Simulation summary

Calculations on the reaction Si3H8(g) + H* → Si2H5* + SiH4(g) (exchange with a surface group; the molecule's Si atom gives one of its own H atoms to the leaving group, and takes the surface's) at a surface Sn atom next to Ge on H-covered Ge(001)-2×1 (periodic surface cell, 2.56 nm²) with r²SCAN+rVV10 yield a length of the new Si-Sn bond in the product of 2.57 Å and a length of the new Si-H bond in the product of 1.49 Å.